CH3CHCHC(CH3)O adsorbed on NiAl(110) exposing both Al and Ni atoms was studied in rev-vdW-DF2 (remark: this method missed its lab check), where its E_ads (negative if bound) equals -1.34 eV and its formation energy (gas-phase references: CH4, H2O, H2) equals 4.06 eV.

Within r2SCAN on r2SCAN+rVV10 geometries, an N atom (bonded to 2 C and Si, and to Si of the surface) of intact adsorbed SiMe3(NMe2) on clean (0001) surface of β-Si3N4 (adsorbate coverage of 0.67 per nm²) (remark: the surface is metastable, as it has a lower form; at best metastable, as a reacted form is lower) is found to have a ground-state Bader charge of N of -1.61 e, a final-state Bader charge of N, including the core-hole charge of -1.38 e and an extra electrons in the adsorbate's Bader volumes with the core hole relative to the ground state (overestimate of charge transfer) of 0.17.

an N vacancy with added H near the interface of pseudomorphic Al0.25Ga0.75N on GaN(0001) (1.6 Å deep in GaN, interface 1, Ga-face (0001) GaN/Al0.25Ga0.75N) was studied in DFT-r2SCAN (remark: one site in one model; shallow levels aren't counted; the passivant doesn't stay bonded at the defect), where its equilibrium charge state with EF = E_VBM of GaN equals 2 e and its charge state with the lowest formation energy for EF at the CBM of GaN equals 0.00 e.

the hydrolytic cleavage of Si–H by liquid water in the Si(GeH3)(SiH3)(OH)–H cluster representing SiGe (extra explicit H2O: 3, medium: pure water, path: associative, not the lowest found) was studied in ωB97M-V/SMD//B3LYP-D4 (remark: this method missed its lab check; a structure keeps a stray imaginary mode), where its Δ‡G at 25 °C (greatest increase from the reactants or any preceding local minimum) equals 110.8 kJ/mol.

Within optB88-vdW//r2SCAN+rVV10, the reaction Ru(EtCp)2 → C14H17Ru* + H* (by C-H scission; Ru(EtCp)2 = bis(ethylcyclopentadienyl)ruthenium) on a-MoO3 with 4.1 OH/nm² (Mo native oxide model) (1.46 nm² periodic slab model) (remark: not checked against measurements; one patch of a glass that a learned potential made) is found to have an energy change of reaction from isolated reactants to adsorbed products of -1.22 eV.

Within optB88-vdW//rev-vdW-DF2, the reaction Mo((CH3)3CNH2)N* → MoN* + (CH3)3CNH2* on Mo/N-terminated β-Mo2N(001) (remark: the same calculation in rev-vdW-DF2 missed its lab check; the saddle has no imaginary mode on a rigid slab; an earlier saddle may be higher; the saddle is mainly another motion than the bond's breaking) is found to have an activation energy (Ea) relative to the adsorbed reactant state of 0.46 eV.

the Ba + Lu system (two neutral atoms in free space) (most stable electronic state found, E = 0 for the dissociated atoms) was studied in scalar-relativistic MP2 (remark: not checked against measurements), where its interaction energy ΔE_int at 2.2 Å equals 3.299 eV, its interaction energy ΔE_int at 2.4 Å equals 1.578 eV and its interaction energy ΔE_int at 2.6 Å equals 1.172 eV.

silicon adatom on the (111) surface of molybdenum was studied in RPBE//rev-vdW-DF2 (remark: the same calculation in rev-vdW-DF2 missed its lab check), where its E_form using SiH4 gas and H2 gas as references equals -1.67 eV.